[ωB97M-V//ωB97X-D3(BJ)] gaseous Ga(SiH3)3, name: tris(silyl)gallium: Ga 4p character of the excess-electron orbital in the relaxed anion = 62 %, H 1s character of the excess-electron orbital in the relaxed anion = 13 %, Ga 4s character of the excess-electron orbital in the relaxed anion = 8 %, Si 3p character of the excess-electron orbital in the relaxed anion = 6 %, portion of the geometry-optimised anion's extra-electron orbital falling outside the shells occupied in the free atoms = 10 %, r_rms of the extra electron's orbital in the relaxed anion = 2.2 Å